{"compound": "TaNi₂Si₂", "space_group": "I4/mmm", "method": "r2SCAN", "density [g/cm³]": 9.307, "mean distance to the nearest neighbour [Å]": 2.338, "lattice constant a [Å]": 3.575, "lattice constant c [Å]": 9.895, "mean distance from the Ta site to its 16 nearest neighbours [Å]": 2.914}
{"compound": "Hf₂Ir₂Co₂InGa", "space_group": "P4̄m2", "method": "r2SCAN", "density [g/cm³]": 13.95, "mean distance to the nearest neighbour [Å]": 2.705, "lattice constant a [Å]": 4.435, "lattice constant c [Å]": 6.316, "mean distance from the Ga site to its 8 nearest neighbours [Å]": 2.688}